Calculated properties

Calculations on a La2Ni3/AlGaAs2(001) stack with r2SCAN with HSE06 band edges (remark: this method failed its lab check) yield a Φ_Bn of 0.39 eV and a Φ_Bp of 1.35 eV. Calculations on a Hf0.8Sc0.2O1.9/4H-SiC stack with r2SCAN with hybrid band edges (remark: a learned potential made the glass; this method failed a lab check: barrier for electrons) yield a band offset CBM(Hf0.8Sc0.2O1.9) − CBM(4H-SiC) of 0.896 eV. Calculations on an Ag/c-BN(110) stack with r2SCAN with HSE06 band edges (remark: this method failed its lab check) yield a Φ_Bn of 1.86 eV and a Φ_Bp of 3.93 eV. With r2SCAN+rVV10 with HSE06 band edges, we obtain for Pt3Te4(0001) (R-3m)/PtS(101) (P42/mmc) (remark: this method failed a lab check: a barrier's change between two metals on one substrate) a Φ_Bn of 0.83 eV and a Φ_Bp of 0.74 eV.